Ru₂CoSi (F4̄3m, no. 216), lattice parameters set to Fe₂CoSi values; HSE06 (remark: doubtful); VRH shear modulus G 113.8 GPa; Young's modulus (Voigt–Reuss–Hill average) 313.4 GPa; stiffness matrix element C11 496.5 GPa; stiffness matrix element C12 384.6 GPa; stiffness matrix element C44 182.4 GPa; VRH Poisson's ratio 0.376
MgNi₂O₃ (C2/c, no. 15); r2SCAN (remark: not the ground state); volume 9.2 Å3/atom
Sc₂FeIn₄Sn₂ (I4/mmm, no. 139); PBEsol; bulk modulus 77 GPa
Cs4HClBr2 (P2/m); LDA (remark: doubtful); hole effective mass (harmonic mean over directions) 2.158 m0
ZrTi4Se10 (P-3m1), at 3 GPa; r2SCAN+D3(BJ); volume change -6.922 %
Ba3GeO4 (P4/mmm); PBEsol; reflectivity at 589 nm 21.80 %; refractive index n (λ = 589 nm) 2.717; absorption index k at 589 nm 0.283; refractive index n (λ = 193 nm) 1.545; absorption index k at 193 nm 0.797
Pd3Al (Pm-3m); r2SCAN; stiffness matrix element C44 90.21 GPa; VRH Poisson's ratio 0.359; longitudinal sound speed in the polycrystalline material 5.134 km/s; v_t (polycrystal) 2.410 km/s; Debye temperature derived from elastic moduli 330.9 K
K₂ZnCl₂Br₂ (I4/mmm, no. 139), lattice parameters set to K₂CdCl₂Br₂ values; r2SCAN; mean NN distance 2.779 Å; ⟨d_NN⟩ (Zn site, 6-fold coordination) 2.576 Å
Ca₅Au₄Al (P4/mmm, no. 123); MS-B86bl; density of states within about 0.2 eV of the Fermi energy 0.643 states/eV per atom
Co₃Ni₄ (I4/mmm, no. 139), pressurized to 2 GPa; r2SCAN; net magnetic moment μ 1.17 μB per atom
BeCu₂TiTe₄ (I4̄, no. 82); PBEsol; hole effective mass (harmonic mean over directions) 0.422 m0
VTi₅C₆ (C2/m, no. 12), +0.75% equibiaxial strain in (100); PBEsol+DMFT; largest lasting magnetic moment of any d shell in the paramagnetic regime 0.072 μB; largest instantaneous d-shell moment m_inst 1.701 μB; quasiparticle mass enhancement 1.089
L12 TiPd₃, -3% equibiaxial strain in (111); PBEsol; theoretical E_gap 0.00 eV
KBaAs (P6̄2m, no. 189); r2SCAN; Debye temperature derived from elastic moduli 192.4 K
PtPdSi₂ (R3m, no. 160); HSE06 (remark: doubtful: it includes the strain energy of another functional's geometry); energy relative to the Fm3̄m phase -33.51 meV/atom
MgMn₂C (R3m, no. 160); r2SCAN+rVV10; E_form -0.06 eV per atom